Calculated properties

Q: What does r²SCAN give for substitutional Si on the Al site (site 1 of 6) in ordered AlAs0.5Sb0.5 [Pm, No. 6] (1 in 12)?
A: The substitutional energy is 1.8 eV.

Q: What does r²SCAN give for the LaCuAlSi2(1 0 0) surface [I-4m2, No. 119] (8.1 Å film) (remark: doubtful)?
A: The density of states within about 0.2 eV of the Fermi energy is 0.306 states/eV per atom.

Task: estimate the PET-OMAD-S+D3(BJ) (machine-learned potential) result for Mg2GaBiN4 [Pmc21, No. 26].
Answer: arithmetic mean of the Voigt and Reuss shear moduli 59.75 GPa, polycrystalline Young's modulus (Hill) 155.1 GPa, maximum zone-centre vibrational frequency of the computational cell 681.2 1/cm, Poisson's ratio νH in the Hill approximation 0.298, longitudinal sound velocity vl (polycrystalline) 5.877 km s⁻¹ and speed of sound (shear waves, polycrystal) 3.155 km s⁻¹

Task: estimate the N12 result for a thin (001)-oriented layer of ZrGa2Al3 (about 12 Å thick (on the ordered crystal's own axes)).
Answer: density of states within about 0.2 eV of the Fermi energy 0.354 states/eV per atom